{"compound": "CsBrF2", "space_group": "P63/mmc", "method": "PBEsol", "me* [m₀]": 1.16}
{"compound": "YHBrI", "space_group": "P-3m1", "system": "sheet, 2 layers", "method": "HISS+SOC", "me* [m₀]": 1.23}
{"compound": "B5PAs2Sb2", "space_group": "Imm2", "method": "MS-PBEl", "me* [m₀]": 0.38}
{"compound": "Ga4AlN3P2", "space_group": "C2", "method": "PBEsol", "me* [m₀]": 0.14}
{"compound": "Li5CuO4", "space_group": "C2/m", "method": "r²SCAN", "me* [m₀]": 1.17}
{"compound": "SrInClBr2", "space_group": "P21/m", "method": "HSE06", "me* [m₀]": 0.88}
{"compound": "Pb2GeSe4", "space_group": "Ama2", "method": "PBEsol", "me* [m₀]": 0.34}
{"compound": "Ti2F3I3", "space_group": "Amm2", "method": "r2SCAN+D3(BJ)", "remark": "doubtful", "me* [m₀]": 4.56}
{"compound": "Be2CdSe3", "space_group": "Fdd2", "method": "GLLB-SC", "me* [m₀]": 0.23}
{"compound": "V2MnBr6", "space_group": "C2/m", "system": "sheet, 1 layer", "method": "HSE06", "remark": "not the ground state", "me* [m₀]": 0.93}
{"compound": "Ga2Ti2O7", "space_group": "P21/c", "method": "GAM", "remark": "doubtful", "me* [m₀]": 3.27}
{"compound": "TiSnPtS6", "space_group": "Cm", "system": "ultrathin sheet, 2 monolayers", "method": "r2SCAN+rVV10", "remark": "doubtful", "me* [m₀]": 0.63}
{"compound": "As2OSe2", "space_group": "C2/m", "method": "r2SCAN+rVV10", "me* [m₀]": 0.42}
{"compound": "Tl2ZrSe3", "space_group": "P21/m", "method": "r²SCAN", "me* [m₀]": 0.82}
{"compound": "InAlGaSe3", "space_group": "Cm", "method": "r2SCAN+D3(BJ)", "me* [m₀]": 0.29}
{"compound": "CuAlSeTe", "space_group": "Cc", "method": "PBEsol+D3(BJ)", "me* [m₀]": 0.12}
{"compound": "BaSrBi2O5", "space_group": "Pnma", "method": "PBEsol", "me* [m₀]": 0.59}
{"compound": "LaIn2ScO6", "space_group": "P1", "method": "r²SCAN", "me* [m₀]": 0.38}
{"compound": "NaLiH6Si4O12", "space_group": "Cc", "method": "AK13", "me* [m₀]": 0.68}
{"compound": "CaGaBSnO6", "space_group": "R3", "method": "HISS", "me* [m₀]": 0.48}
{"compound": "Ca8Bi3AsO2", "space_group": "Amm2", "method": "SCAN", "me* [m₀]": 0.24}
{"compound": "CaBi2F8", "space_group": "I4/mmm", "method": "PBEsol+D3(BJ)", "me* [m₀]": 0.52}
{"compound": "ZrPtSSe3", "space_group": "Pm", "system": "ultrathin sheet, 1L", "method": "HSE06+D3", "me* [m₀]": 0.38}
{"compound": "SnTeS4", "space_group": "C2/m", "system": "ultrathin sheet, 2 monolayers", "method": "LDA", "me* [m₀]": 0.38}
{"compound": "Ge2O3", "space_group": "R-3", "method": "MVS", "me* [m₀]": 1.15}
{"compound": "CsRb4CuSb2", "space_group": "R-3m", "method": "PBEsol", "me* [m₀]": 0.18}
{"compound": "Ba2SiSe2S2", "space_group": "P21/m", "method": "PBEsol", "me* [m₀]": 0.49}
{"compound": "ZnCPN", "space_group": "Fdd2", "method": "r²SCAN", "me* [m₀]": 0.65}
{"compound": "AgCuAl2Te4", "space_group": "I-42m", "method": "PBEsol+D3(BJ)", "me* [m₀]": 0.09}
{"compound": "CsRb2Ag3Bi2", "space_group": "R-3m", "method": "PBEsol", "me* [m₀]": 0.26}
{"compound": "InGa5TeSe5", "space_group": "Cm", "method": "r2SCAN+D3(BJ)", "me* [m₀]": 0.14}
{"compound": "MgCdAgInS4", "space_group": "Cm", "method": "r²SCAN", "me* [m₀]": 0.18}